Simulation summary

[PET-OMat-S (machine-learned potential)] tetragonal Lu2Ni8ZnAu (P-4m2): elastic tensor component C44 = 72.03 GPa, ν_VRH = 0.310, aggregate compressional wave velocity V_P = 4.588 km s⁻¹, v_t (polycrystal) = 2.407 km s⁻¹, θ_D from elastic constants = 336.6 K